| compound | symmetry | system | functional | remark | energy of substitution [eV] |
|---|---|---|---|---|---|
| V7Pt | Im-3m | Fe_Pt, 1 out of 4 | PBEsol | - | 0.75 |
| ordered In0.5Ga0.125Al0.375N | P3m1 | Sn_Al (site 3 of 3), 1 out of 9 | HSE06 | doubtful: it includes the strain energy of another functional's geometry | 3.90 |
| ordered AlP0.25As0.25Sb0.5 | Amm2 | Si_P, 1 out of 4 | r2SCAN | - | 2.14 |
| PtNi3Si4 | P21/m | Sb_Si (next to 6 Ni and 2 Si), 1 out of 16 | r2SCAN+SOC | doubtful: it includes the strain energy of another functional's geometry | 1.37 |
| V6WGe | Pm-3 | Mn_W, 1 out of 4 | PET-OMat-S (machine-learned potential) | - | -0.62 |
| Pd3Au8 | C2/m | Cd substituting for Au (site 3 of 4), 1 in 24 | HSE06 | - | -0.90 |
| LaCu4In | F-43m | Ba_La, 1 out of 4 | PET-OMat-S+D3(BJ) (machine-learned potential) | - | 1.50 |
| Mg2Cd2ZnS5 | Imm2 | Te substituting for S (site 5 of 5), 1 in 15 | r2SCAN | - | 1.22 |
| ordered Sc0.5Ga0.5N | P3m1 | Sn_Ga, 1 out of 9 | SevenNet-0 (machine-learned potential) | - | 0.81 |
| NbPt2 | Immm | Pb_Nb, 1 out of 9 | r2SCAN+SOC | doubtful: it includes the strain energy of another functional's geometry | 3.30 |
| CaV2O5 | Pmmn | Cr_V, 1 out of 8 | r2SCAN+rVV10 | not the ground state; doubtful: it includes the strain energy of another functional's geometry | 2.07 |
| Zr6CuTe2 | P31m | S substituting for Te, 1 in 12 | PBEsol | - | -0.66 |
| TaVGe | P-62m | Sn substituting for V, 1 in 9 | HSE06 | doubtful: it includes the strain energy of another functional's geometry | 4.03 |
| Pb4Cd3SeTe6 | P-1 | Na substituting for Cd (site 2 of 2), 1 in 6 | PET-OMAD-S (machine-learned potential) | - | -0.74 |
| Sr9In3O2 | P-3m1 | Ba_Sr (12-fold site), 1 out of 18 | MACE-MPA-0 (machine-learned potential) | - | 0.17 |
| Zn15In | P-6m2 | Sn_Zn (site 3 of 5), 1 out of 45 | PBEsol | doubtful | 0.87 |
| ordered In0.5Ga0.5As0.5Sb0.5 | P-4m2 | Se_As (next to 4 Ga), 1 out of 8 | r2SCAN+D3(BJ)-ATM | doubtful | 0.05 |
| In4Ga4P7As | Cm | Cd substituting for In (site 1 of 4), 1 in 12 | HSE06 | - | 1.36 |
| tetragonal SrTiO3 | - | C_O (4-fold site), 1 out of 24 | HSE06 | - | 8.60 |
| HfNbCS | P-6m2 | Ta_Nb, 1 out of 8 | OFR2 | doubtful: it includes the strain energy of another functional's geometry | 0.24 |
| Y5Ge3 | P63/mcm | Sb_Ge, 1 out of 12 | vdW-DF-cx | doubtful: it includes the strain energy of another functional's geometry | -0.31 |
| L21 NbCo2Al | - | Nb-site vanadium, 1 out of 8 | PBEsol | - | 0.16 |
| TaSi2 | P3212 | Cu_Si, 1 out of 18 | PET-MAD-S 1.6 (machine-learned potential) | - | 0.90 |
| Ag2CdSiS2Se2 | C2 | Mg_Ag, 1 out of 8 | r2SCAN+D3(BJ)-ATM | - | -1.03 |
| Na2SrSnCl6 | R3 | Ca_Na (site 1 of 2), 1 out of 8 | HSE06 | doubtful: it includes the strain energy of another functional's geometry | 0.23 |
| MgTi2O5 | C2/c | Bi_Ti, 1 out of 12 | r2SCAN | - | 8.06 |
| In2Ga2Al3As7 | Cm | Cd_Al (site 3 of 3), 1 out of 9 | LDA | doubtful: it includes the strain energy of another functional's geometry | 1.33 |
| ordered Sc3PTe1.5S0.5 | P-1 | Se_P, 1 out of 6 | LDA | doubtful: it includes the strain energy of another functional's geometry | -0.13 |
| MoSi2-type Cr2Al | - | Rh_Cr, 1 out of 18 | PBEsol | - | -0.96 |
| TiNi2 | P63/mmc | Al_Ni (site 1 of 2), 1 out of 24 | r2SCAN | - | -0.95 |
| Cs2CaI4 | I4/mmm | Se_I (2-fold site), 1 out of 20 | PBEsol | doubtful: the cell's symmetry or starting geometry may have kept it from a lower structure | 2.51 |
| MgZn2-type ScTc2 | - | Mg_Sc, 1 out of 12 | PET-MAD-S 1.6 (machine-learned potential) | - | 1.23 |